{"compound": "initially clean Mo(100) with 2.5 Cl atoms added per nm²", "system": "recoil ejection of Cl from the surface, T = 0 K, cell area A = 0.79 nm², E_recoil = 4.989 eV, outward and ⊥ surface, outermost Cl bound to 2 substrate Mo atoms, single trajectory", "method": "r2SCAN molecular dynamics", "remark": "the fragment may still share charge with the slab where its flight was stopped", "normal kinetic energy of the Cl atom at 10.13 fs [eV]": 4.24, "normal kinetic energy of the Cl atom at 22.11 fs [eV]": 3.09, "normal kinetic energy of the Cl atom at 36.32 fs [eV]": 2.15, "normal kinetic energy of the Cl atom at 50.33 fs [eV]": 1.58, "normal kinetic energy of the Cl atom at 70.07 fs [eV]": 1.16}